First-principles data

1. Ti2MnIn in Fm-3m: r²SCAN net spin moment 0.24 μ_B/atom
2. Hf2Ti2Mn6BeSi in P-3m1: r²SCAN net spin moment 0.00 μ_B/atom
3. Ag2ZnCoS3 in Cc: r2SCAN+rVV10 net spin moment 0.00 μ_B/atom
4. Ca3ScAlSb4 in P-43n: r²SCAN net spin moment 0.00 μ_B/atom